First-principles data

According to r²SCAN+rVV10, CoCp2 adsorbed on Si(100)-(2×1), with one Cl on each dimer atom (molecular adsorbate, areal density 0.85 nm⁻²) (remark: not checked against measurements; the gap nearly closes, so it's sensitive to the cell and method) has an energy of adsorption, negative when adsorption is favorable of -0.92 eV.
According to r²SCAN+rVV10, the reaction O-H* + Ru(EtCp)2 → O-Ru(EtCp)* + EtCpH (Ru(EtCp)2 = bis(ethylcyclopentadienyl)ruthenium) at a full inhibitor layer of acetic acid (bound by AcOH + OH* → C2H3O2* + H2O; 3.4 per nm²), less one molecule per cell, on a-SiO2 with an OH site density of 4.1 sites/nm² (A = 1.45 nm² per cell) (remark: not checked against measurements; one patch of a glass that a learned potential made; the slab has a lower form) has an apparent activation energy relative to the separated reactants of 1.22 eV, an activation barrier from the adsorbed state of 1.97 eV, a ΔEr for forming the adsorbed products from the non-interacting reactants of 0.47 eV and a net reaction energy with reactants and products at infinite separation of 1.79 eV.
At the rev-vdW-DF2 level, an ordered monolayer of the thiol C11H25NS (R-SH → RS* + H*, R = 11-aminoundecyl, H* on a surface anion) on bare Cu2O(111) surface (3.23 molecules per square nanometre, with 1 in the computational cell) (remark: not checked against measurements; a non-stoichiometric surface may be more stable; includes a rearrangement of the surface) shows a reaction energy per molecule relative to the uncoated surface and gas-phase molecules (negative = favorable) of -2.59 eV and a SAM formation energy per area vs the unfunctionalized surface and gas-phase precursor (favorable when negative) of -8.4 eV/nm².
According to rev-vdW-DF2, C14 Zn2Ti [P6_3/mmc] (remark: only collinear orders in a small cell were searched) has a total magnetic moment per formula unit of 1.14 Bohr magnetons and a maximum atomic magnetic moment μ_max of 1.01 Bohr magnetons.